Simulation summary

* α-silver gallium oxide [#166]: r²SCAN E_form -1.41 eV atom⁻¹
* Pu2Ni2Sn [#127]: r²SCAN E_form -0.40 eV atom⁻¹
* CaMg2Sb2 [#164]: r2SCANh E_form -0.93 eV atom⁻¹
* double perovskite Gd2MgIrO6: r²SCAN E_form -2.76 eV atom⁻¹